orthorhombic Ru-Cu-Ag compound Ru$_2$CuAg (Pmmm, #47) | optB88-vdW | density of states within about 0.2 eV of the Fermi level: 1.333 states/eV per atom | mean Fermi velocity: 3.132 10⁵ m/s
Cu3AgIn (Cm) | vdW-DF3-opt1 | density of states within about 0.2 eV of the Fermi level: 0.284 states/eV per atom